Calculated properties

According to DFT-r2SCAN, Ac2O2Se (P-3m1) (at 600 K) has a wavenumber below which modes carry 50% of the heat in a polycrystal with 100 nm grains of 65 cm⁻¹ and a wavenumber below which modes carry 90% of the heat in a polycrystal with 100 nm grains of 123 cm⁻¹. According to DFT-r2SCAN, gadolinium zirconium oxide (Gd2ZrO5) (Cmcm) (at 600 K) has a wavenumber below which modes carry 50% of the heat in a polycrystal with 100 nm grains of 70 cm⁻¹ and a wavenumber below which modes carry 90% of the heat in a polycrystal with 100 nm grains of 258 cm⁻¹.